mercury(II) metavanadate (#60) | r2SCAN+U | computed E_g (direct) 2.40 eV
LiLaYAuO6 (#4) | r2SCAN | computed E_g (direct) 2.30 eV
hafnium oxysulfide (#166) | HSE06 | computed E_g (direct) 3.75 eV
LiMgTiNbO6 (#146) | r2SCANh | computed E_g (direct) 5.19 eV | computed E_gap with SO coupling 5.16 eV | calculated density 4.23 g/cc | E_hull (compound itself excluded from the hull) 7 meV/atom